First-principles data

MgMnSi(100) slab in P4/nmm, No. 129, slab thickness = 7.6 Å / PBEsol+DMFT / maximum dynamically screened moment of a d shell in the paramagnetic state: 2.852 Bohr magnetons / maximum equal-time d-shell moment: 3.133 Bohr magnetons
Cd₂F₆KRb in Fm3̄m, No. 225 / PET-MAD-S 1.6 (machine-learned potential) / bulk modulus B0: 65 GPa
MgScSe₂ in P3̄m1, No. 164, neutral native selenium interstitial, simulation box of 36 atoms / r2SCAN / density of electronic states g(E) within roughly 0.4 eV on either side of the Fermi level: 0.263 states/eV per atom
AlHf₄Ni in P4/mcc, No. 124 / r2SCAN / a: 6.598 Å / cell length c: 5.246 Å / mass density: 11.63 g cm⁻³ / average nearest-neighbor distance: 2.688 Å / separation of the closest pair of atoms: 2.623 Å
Co₂Ge₄La₃ in C2/m, No. 12 / SevenNet-0 (machine-learned potential) / formation energy: -0.7 eV per atom
Cr₂Mn₃NbRu₆ in C2/m, No. 12 / r2SCAN / net spin moment: 1.2 Bohr magnetons per atom
Cu₂MnNi(100) slab in I4/mmm, No. 139, slab thickness = 7.0 Å / MACE-MPA-0 (machine-learned potential) / E_surf: 1.7 J/m^2
Pd7Cu3 in C2/m, neutral Cu vacancy (next to 2 Cu and 10 Pd), 30-atom cell / r2SCAN+SOC / density of electronic states g(E) within roughly 0.4 eV on either side of the Fermi level: 1.009 states/eV per atom
Ta2AlO6 in P42/mnm, (100) surface, 9.3 Å film / r2SCAN+rVV10 / E_surf: 1.3 J/m^2
AsBa₂GePt₆(112̄0) slab in R3̄m, No. 166, slab thickness = 10.0 Å / HSEsol / calculated energy band gap: 0.0 eV
ordered In₀.₅Al₀.₅Sb in R3m, No. 160, lead substitutional on indium, biaxial ε∥ = -1% in (0001) ({111} in cubic indices), 1/7 substitution / AM05 (remark: doubtful: it includes the strain energy of another functional's geometry) / ΔE_sub: 0.8 eV
Cd₃Hg₃SeTe₅ in P3m1, No. 156, zinc substitutional on mercury (next to 1 Se and 3 Te), 11.1% Zn-doped / r2SCAN / a: 4.576 Å / cell length c: 22.51 Å / doped-site bond distance d_avg, averaged over the 4 nearest neighbours: 2.620 Å / relative change in volume per atom: -1.341 %